Simulation summary

DFT (r2SCAN) gives an O atom (bonded to 1 Ga and 2 Zn; 3.36 Å from the defect) at an O vacancy (charge 0; the missing O was bonded to 2 Ga and 1 Zn; nearest metals Zn at 1.5 Å, Ga at 1.6 Å, Ga at 2.5 Å, Zn at 3.0 Å and Ga at 3.3 Å) in amorphous Ga-Zn oxide (Ga:Zn = 1:1) (remark: not checked against measurements; a learned potential made the glass; with the core hole its sign may differ) an initial-state O 1s binding-energy shift (relative to its element's mean in the defect-free film) of 0.01 eV and an initial-state O 1s binding-energy shift (relative to the same atom without the defect) of -0.06 eV.
DFT (r2SCAN) predicts that an O atom (bonded to 4 In; 3.87 Å from the defect) at an O vacancy holding one H (charge +1; as H on metal; the missing O was bonded to 3 In; nearest metals In at 2.0 Å, In at 2.3 Å, In at 2.4 Å, In at 3.1 Å and In at 3.2 Å) in amorphous InZnO_x (In/Zn = 2/1) (remark: not checked against measurements; a learned potential made the glass; the structure isn't a minimum in HSE06; without the cell's charged background, about 0.2 eV higher per unit of positive charge; with the core hole its sign may differ) has an initial-state O 1s binding-energy shift (relative to its element's mean in the defect-free film) of 0.55 eV and an initial-state O 1s binding-energy shift (relative to the same atom without the defect) of 0.03 eV.
DFT (r2SCAN) gives an O atom (bonded to 1 Ga and 2 Zn; 2.47 Å from the defect) at interstitial H (charge -1; as H on metal; nearest metals Ga at 1.6 Å, Zn at 2.0 Å, Ga at 3.1 Å, Zn at 3.1 Å and Zn at 3.2 Å) in amorphous GaZnO_x (Ga/Zn = 5/1) (remark: not checked against measurements; a learned potential made the glass; usually not the lowest form at this charge; includes a lasting rearrangement of the glass; without the cell's charged background, about 0.2 eV higher per unit of positive charge; with the core hole its sign may differ) an initial-state O 1s binding-energy shift (relative to its element's mean in the defect-free film) of -0.61 eV and an initial-state O 1s binding-energy shift (relative to the same atom without the defect) of -0.21 eV.
DFT (r2SCAN) gives an O atom (bonded to 1 In, 1 Ga and 1 Zn; 2.69 Å from the defect) at an O vacancy holding two H (charge +2; as one H on metal and a hydroxyl; the missing O was bonded to 2 In and 2 Zn; nearest metals In at 1.9 Å, Zn at 2.1 Å, Zn at 2.2 Å, Ga at 3.1 Å and In at 3.2 Å) in amorphous oxide with a metal composition of In:Ga:Zn = 1:1:4 (remark: not checked against measurements; a learned potential made the glass; without the cell's charged background, about 0.2 eV higher per unit of positive charge; with the core hole its sign may differ) an initial-state O 1s binding-energy shift (relative to its element's mean in the defect-free film) of -0.25 eV and an initial-state O 1s binding-energy shift (relative to the same atom without the defect) of -0.12 eV.
DFT (r2SCAN) predicts that an O atom (bonded to 1 Ga and 2 Zn; 2.77 Å from the defect) at an O vacancy holding two H (charge 0; as two H on metals; the missing O was bonded to 2 Ga and 2 Zn; nearest metals Zn at 1.9 Å, Ga at 2.0 Å, Ga at 2.1 Å, Zn at 2.4 Å and Zn at 3.4 Å) in amorphous In-Ga-Zn oxide (In:Ga:Zn = 1:3:2) (remark: not checked against measurements; a learned potential made the glass; with the core hole its sign may differ) has an initial-state O 1s binding-energy shift (relative to its element's mean in the defect-free film) of 0.06 eV and an initial-state O 1s binding-energy shift (relative to the same atom without the defect) of -0.23 eV.
DFT (r2SCAN) gives an O atom (bonded to 2 In and 2 Zn; 3.00 Å from the defect) at interstitial H (charge -1; as a hydroxyl; nearest metals In at 2.7 Å, In at 2.8 Å, Zn at 2.9 Å, In at 3.2 Å and In at 3.3 Å) in amorphous oxide with a metal composition of In:Ga:Zn = 10:1:1 (remark: not checked against measurements; a learned potential made the glass; it may ionize in a larger cell; metals trap two of the electrons, and in HSE06 such forms are almost never as stable as charge +1; without the cell's charged background, about 0.2 eV higher per unit of positive charge; with the core hole its sign may differ) an initial-state O 1s binding-energy shift (relative to its element's mean in the defect-free film) of -0.16 eV and an initial-state O 1s binding-energy shift (relative to the same atom without the defect) of -0.13 eV.
DFT (r2SCAN) predicts that an O atom (bonded to 2 In and 1 Zn; to 2 In, 1 Ga and 1 Zn without the defect; 3.42 Å from the defect) at interstitial H (charge -1; as a hydroxyl; nearest metals In at 2.6 Å, In at 2.7 Å, Ga at 2.7 Å, In at 2.8 Å and In at 3.0 Å) in amorphous In-Ga-Zn oxide (In:Ga:Zn = 2:1:2) (remark: not checked against measurements; a learned potential made the glass; it may ionize in a larger cell; metals trap two of the electrons, and in HSE06 such forms are almost never as stable as charge +1; includes a lasting rearrangement of the glass; without the cell's charged background, about 0.2 eV higher per unit of positive charge; with the core hole its sign may differ) has an initial-state O 1s binding-energy shift (relative to its element's mean in the defect-free film) of -0.39 eV and an initial-state O 1s binding-energy shift (relative to the same atom without the defect) of -0.23 eV.
DFT (r2SCAN) predicts that an O atom (bonded to 1 In and 2 Ga; 3.35 Å from the defect) at an O vacancy (charge +2; the missing O was bonded to 1 In and 2 Ga; nearest metals Ga at 1.7 Å, Ga at 1.8 Å, In at 2.1 Å, Ga at 2.9 Å and Ga at 3.2 Å) in amorphous InGaO_x (In/Ga = 1/1) (remark: not checked against measurements; a learned potential made the glass; includes a lasting rearrangement of the glass; without the cell's charged background, about 0.2 eV higher per unit of positive charge; with the core hole its sign may differ) has an initial-state O 1s binding-energy shift (relative to its element's mean in the defect-free film) of 0.30 eV and an initial-state O 1s binding-energy shift (relative to the same atom without the defect) of 0.21 eV.
DFT (r2SCAN) predicts that an O atom (bonded to 1 In and 2 Ga; 2.70 Å from the defect) at interstitial H (charge -1; as a hydroxyl; nearest metals Ga at 2.6 Å, In at 2.7 Å, Ga at 2.8 Å, Ga at 3.1 Å and Ga at 3.2 Å) in amorphous In-Ga oxide (In:Ga = 1:5) (remark: not checked against measurements; a learned potential made the glass; metals trap two of the electrons, and in HSE06 such forms are almost never as stable as charge +1; includes a lasting rearrangement of the glass; without the cell's charged background, about 0.2 eV higher per unit of positive charge; with the core hole its sign may differ) has an initial-state O 1s binding-energy shift (relative to its element's mean in the defect-free film) of 0.20 eV and an initial-state O 1s binding-energy shift (relative to the same atom without the defect) of 0.07 eV.
DFT (r2SCAN) predicts that an O atom (bonded to 1 In and 2 Zn; 1.86 Å from the defect) at an O vacancy holding two H (charge +2; as one H on metal and a hydroxyl; the missing O was bonded to 4 Zn; nearest metals Zn at 1.9 Å, Zn at 1.9 Å, Zn at 2.1 Å, Zn at 3.2 Å and Zn at 3.4 Å) in amorphous InZnO_x (In/Zn = 1/3) (remark: not checked against measurements; a learned potential made the glass; without the cell's charged background, about 0.2 eV higher per unit of positive charge; with the core hole its sign may differ) has an initial-state O 1s binding-energy shift (relative to its element's mean in the defect-free film) of -0.01 eV and an initial-state O 1s binding-energy shift (relative to the same atom without the defect) of 0.24 eV.
DFT (r2SCAN) predicts that an O atom (bonded to 4 In; 3.82 Å from the defect) at an O vacancy holding one H (charge -1; as H on metal; the missing O was bonded to 2 In and 1 Ga; nearest metals Ga at 1.5 Å, In at 2.0 Å, In at 2.6 Å, In at 3.2 Å and Ga at 3.2 Å) in amorphous InGaO_x (In/Ga = 2/1) (remark: not checked against measurements; a learned potential made the glass; it may ionize in a larger cell; metals trap two of the electrons, and in HSE06 such forms are almost never as stable as charge +1; without the cell's charged background, about 0.2 eV higher per unit of positive charge; with the core hole its sign may differ) has an initial-state O 1s binding-energy shift (relative to its element's mean in the defect-free film) of -0.01 eV and an initial-state O 1s binding-energy shift (relative to the same atom without the defect) of -0.06 eV.
DFT (r2SCAN) predicts that an O atom (bonded to 3 In and 1 Zn; 3.20 Å from the defect) at an O vacancy with one H 3.0 Å away (charge -1; as H on metal; the missing O was bonded to 1 In, 1 Ga and 1 Zn; the metals nearest to the vacant site are Zn at 1.6 Å, In at 2.0 Å, Ga at 2.5 Å, Zn at 3.1 Å and Zn at 3.5 Å) in amorphous InGaZnO4 (cooled at 270 K/ps) (remark: not checked against measurements; a learned potential made the glass; it may ionize in a larger cell; metals trap two of the electrons, and in HSE06 such forms are almost never as stable as charge +1; includes a lasting rearrangement of the glass; without the cell's charged background, about 0.2 eV higher per unit of positive charge; with the core hole its sign may differ) has an initial-state O 1s binding-energy shift (relative to its element's mean in the defect-free film) of -0.21 eV and an initial-state O 1s binding-energy shift (relative to the same atom without the defect) of -0.09 eV.
DFT (r2SCAN) gives an O atom (bonded to 1 Ga and 2 Zn; 3.47 Å from the defect) at interstitial H (charge -1; as H on metal; nearest metals In at 1.9 Å, In at 2.0 Å, In at 3.0 Å, Zn at 3.5 Å and Zn at 3.6 Å) in amorphous oxide with a metal composition of In:Ga:Zn = 2:1:3 (remark: not checked against measurements; a learned potential made the glass; usually not the lowest form at this charge; includes a lasting rearrangement of the glass; without the cell's charged background, about 0.2 eV higher per unit of positive charge; with the core hole its sign may differ) an initial-state O 1s binding-energy shift (relative to its element's mean in the defect-free film) of 0.35 eV and an initial-state O 1s binding-energy shift (relative to the same atom without the defect) of -0.03 eV.
DFT (r2SCAN) predicts that an O atom (bonded to 2 In and 2 Ga; 1.92 Å from the defect) at an O vacancy with one H 6.0 Å away (charge -1; as H on metal; the missing O was bonded to 1 In and 2 Ga; the metals nearest to the vacant site are In at 2.0 Å, Zn at 2.3 Å, Ga at 2.5 Å, Ga at 3.0 Å and In at 3.1 Å) in amorphous oxide with a metal composition of In:Ga:Zn = 2:3:1 (remark: not checked against measurements; a learned potential made the glass; it may ionize in a larger cell; metals trap two of the electrons, and in HSE06 such forms are almost never as stable as charge +1; without the cell's charged background, about 0.2 eV higher per unit of positive charge; with the core hole its sign may differ) has an initial-state O 1s binding-energy shift (relative to its element's mean in the defect-free film) of -0.21 eV and an initial-state O 1s binding-energy shift (relative to the same atom without the defect) of -0.47 eV.
DFT (r2SCAN) predicts that an O atom (bonded to 1 In and 2 Ga; 2.84 Å from the defect) at an O vacancy with one H 2.7 Å away (charge -1; as H on metal; the missing O was bonded to 1 In and 2 Ga; the metals nearest to the vacant site are Ga at 0.8 Å, In at 2.3 Å, Ga at 2.8 Å, Ga at 3.2 Å and Ga at 3.5 Å) in amorphous InGaO_x (In/Ga = 1/2) (remark: not checked against measurements; a learned potential made the glass; metals trap two of the electrons, and in HSE06 such forms are almost never as stable as charge +1; without the cell's charged background, about 0.2 eV higher per unit of positive charge; with the core hole its sign may differ) has an initial-state O 1s binding-energy shift (relative to its element's mean in the defect-free film) of 0.46 eV and an initial-state O 1s binding-energy shift (relative to the same atom without the defect) of 0.13 eV.
DFT (r2SCAN) predicts that an O atom (bonded to 1 In and 3 Zn; 3.77 Å from the defect) at an O vacancy (charge 0; the missing O was bonded to 2 In and 2 Zn; nearest metals In at 1.8 Å, Zn at 1.8 Å, Zn at 2.5 Å, In at 2.7 Å and Zn at 3.1 Å) in amorphous In-Zn oxide (In:Zn = 1:2) (remark: not checked against measurements; a learned potential made the glass; with the core hole its sign may differ) has an initial-state O 1s binding-energy shift (relative to its element's mean in the defect-free film) of 0.29 eV and an initial-state O 1s binding-energy shift (relative to the same atom without the defect) of 0.04 eV.
DFT (r2SCAN) predicts that an O atom (bonded to 2 Ga and 1 Zn; 3.07 Å from the defect) at interstitial H (charge -1; as a hydroxyl; nearest metals Ga at 2.4 Å, Ga at 2.5 Å, In at 3.1 Å, Ga at 3.3 Å and Ga at 3.3 Å) in amorphous oxide with a metal composition of In:Ga:Zn = 1:2:1 (remark: not checked against measurements; a learned potential made the glass; metals trap two of the electrons, and in HSE06 such forms are almost never as stable as charge +1; includes a lasting rearrangement of the glass; without the cell's charged background, about 0.2 eV higher per unit of positive charge; with the core hole its sign may differ) has an initial-state O 1s binding-energy shift (relative to its element's mean in the defect-free film) of -0.42 eV and an initial-state O 1s binding-energy shift (relative to the same atom without the defect) of 0.05 eV.
DFT (r2SCAN) predicts that an O atom (bonded to 3 Ga; 3.85 Å from the defect) at an O vacancy holding two H (charge +2; as one H on metal and a hydroxyl; the missing O was bonded to 3 Ga; nearest metals Ga at 1.8 Å, Ga at 1.9 Å, Ga at 2.3 Å, Ga at 3.0 Å and Ga at 3.7 Å) in a-Ga$_{2}$O$_{3}$ (remark: not checked against measurements; a learned potential made the glass; without the cell's charged background, about 0.2 eV higher per unit of positive charge; with the core hole its sign may differ) has an initial-state O 1s binding-energy shift (relative to its element's mean in the defect-free film) of -0.20 eV and an initial-state O 1s binding-energy shift (relative to the same atom without the defect) of 0.09 eV.
DFT (r2SCAN) gives an O atom (neighbours Ga at 1.91 Å (which has 5 O), In at 2.06 Å (5 O), In at 2.15 Å (5 O); 3.54 Å from the defect) at an O vacancy (charge 0; the missing O was bonded to 1 In, 2 Ga and 1 Zn; nearest metals Ga at 1.5 Å, Zn at 1.8 Å, In at 2.3 Å, Ga at 2.8 Å and Zn at 3.1 Å) in amorphous oxide with a metal composition of In:Ga:Zn = 1:4:1 (remark: not checked against measurements; a learned potential made the glass; with the core hole its sign may differ) an initial-state O 1s binding-energy shift (relative to its element's mean in the defect-free film) of -1.03 eV and an initial-state O 1s binding-energy shift (relative to the same atom without the defect) of -0.54 eV.
DFT (r2SCAN) predicts that an O atom (bonded to 1 Ga and 3 Zn; to 2 Ga and 2 Zn without the defect; 2.85 Å from the defect) at an O vacancy (charge +2; the missing O was bonded to 3 Zn; nearest metals Zn at 2.1 Å, Zn at 2.7 Å, Zn at 2.7 Å, Ga at 3.2 Å and Zn at 3.3 Å) in amorphous GaZnO_x (Ga/Zn = 1/2) (remark: not checked against measurements; a learned potential made the glass; includes a lasting rearrangement of the glass; without the cell's charged background, about 0.2 eV higher per unit of positive charge; with the core hole its sign may differ) has an initial-state O 1s binding-energy shift (relative to its element's mean in the defect-free film) of 0.10 eV and an initial-state O 1s binding-energy shift (relative to the same atom without the defect) of -0.26 eV.
DFT (r2SCAN) predicts that an O atom (bonded to 3 In; 3.97 Å from the defect) at interstitial H (charge -1; as H on metal; nearest metals Zn at 1.6 Å, In at 2.3 Å, In at 2.6 Å, Zn at 3.7 Å and Ga at 3.7 Å) in amorphous oxide with a metal composition of In:Ga:Zn = 3:1:1 (remark: not checked against measurements; a learned potential made the glass; usually not the lowest form at this charge; includes a lasting rearrangement of the glass; without the cell's charged background, about 0.2 eV higher per unit of positive charge; with the core hole its sign may differ) has an initial-state O 1s binding-energy shift (relative to its element's mean in the defect-free film) of -0.48 eV and an initial-state O 1s binding-energy shift (relative to the same atom without the defect) of -0.47 eV.
DFT (r2SCAN) predicts that an O atom (bonded to 1 Ga and 3 Zn; 2.74 Å from the defect) at an O vacancy holding one H (charge +1; as H on metal; the missing O was bonded to 4 Zn; nearest metals Zn at 1.9 Å, Zn at 2.0 Å, Zn at 2.0 Å, Zn at 2.4 Å and Zn at 3.1 Å) in amorphous GaZnO_x (Ga/Zn = 1/5) (remark: not checked against measurements; a learned potential made the glass; without the cell's charged background, about 0.2 eV higher per unit of positive charge; with the core hole its sign may differ) has an initial-state O 1s binding-energy shift (relative to its element's mean in the defect-free film) of 0.27 eV and an initial-state O 1s binding-energy shift (relative to the same atom without the defect) of 0.32 eV.
DFT (r2SCAN) gives an O atom (bonded to 2 Ga and 2 Zn; 3.85 Å from the defect) at an O vacancy holding two H (charge +2; as one H on metal and a hydroxyl; the missing O was bonded to 2 Ga and 1 Zn; nearest metals Ga at 1.7 Å, Zn at 2.0 Å, Ga at 2.5 Å, Zn at 2.9 Å and Ga at 3.1 Å) in amorphous GaZnO_x (Ga/Zn = 2/1) (remark: not checked against measurements; a learned potential made the glass; includes a lasting rearrangement of the glass; without the cell's charged background, about 0.2 eV higher per unit of positive charge; with the core hole its sign may differ) an initial-state O 1s binding-energy shift (relative to its element's mean in the defect-free film) of -0.67 eV and an initial-state O 1s binding-energy shift (relative to the same atom without the defect) of -0.29 eV.
DFT (r2SCAN) predicts that an O atom (bonded to 2 In and 1 Ga; to 3 In and 1 Ga without the defect; 3.86 Å from the defect) at an O vacancy (charge 0; the missing O was bonded to 3 In; nearest metals In at 1.9 Å, In at 1.9 Å, In at 2.5 Å, In at 3.0 Å and Ga at 3.4 Å) in amorphous oxide with a metal composition of In:Ga:Zn = 3:2:1 (remark: not checked against measurements; a learned potential made the glass; with the core hole its sign may differ) has an initial-state O 1s binding-energy shift (relative to its element's mean in the defect-free film) of -0.13 eV and an initial-state O 1s binding-energy shift (relative to the same atom without the defect) of -0.40 eV.
DFT (r2SCAN) predicts that an O atom (bonded to 2 In and 2 Zn; 3.84 Å from the defect) at interstitial H (charge +1; as a hydroxyl; nearest metals In at 2.5 Å, Ga at 2.5 Å, In at 2.6 Å, In at 2.7 Å and Zn at 2.8 Å) in amorphous oxide with a metal composition of In:Ga:Zn = 3:1:2 (remark: not checked against measurements; a learned potential made the glass; without the cell's charged background, about 0.2 eV higher per unit of positive charge; with the core hole its sign may differ) has an initial-state O 1s binding-energy shift (relative to its element's mean in the defect-free film) of -0.23 eV and an initial-state O 1s binding-energy shift (relative to the same atom without the defect) of 0.04 eV.